monoclinic MgAg2SiTe2S2 [C2, #5]
functional: optB88-vdW
m_e*: 0.16 m₀